Computed values

Crystal & Space group & Case & Theory & Result \\
\hline
Ba$_{3}$P$_{2}$O$_{2}$Se$_{6}$ & P-3m1 & -0.75% biaxial strain in the (0001) plane & DFT-r2SCAN & energy relative to the unstrained cell 0.507 meV/atom; mean in-plane stress, positive in tension -0.391 GPa \\
In3AsS3 & Cm & +1.5% uniaxial strain along [001] & AM05 & energy relative to the unstrained cell 0.904 meV/atom; uniaxial stress, positive in tension 0.678 GPa \\